Simulation summary

a 6-atom Ag cluster on hydroxylated monoclinic HfO2(-111), with 2.3 terminal OH and 2.3 bridging OH per nm², lowest flat-lying form
functional: r²SCAN+rVV10
r_min(Ag-Ag) within the cluster: 2.59 Å
d_min(O_surf): 2.26 Å
total Bader charge of the cluster: 0.17 e
cluster net spin magnetic moment from Hirshfeld analysis: 0.0 μB
cluster–substrate binding energy excluding the relaxation of the detached cluster (positive = bound): 4.37 eV